DFT results

With r²SCAN+rVV10, we obtain for the band of the skeletal bend at C bonded to three C and Hf (mixed with the C-C stretch of CH3 bonded to C; 4 modes per cell) at the reacting site after the step O-H* + Hf(MeCp)2Me(OMe) → O-Hf(MeCp)2(OMe)* + CH4 on low-cristobalite SiO2(101) (single-silanol coverage: 4.9 nm⁻²) (cell covering 1.6 square nanometres) (remark: the product may have lower forms) a share of the named motion in the band of 48 %.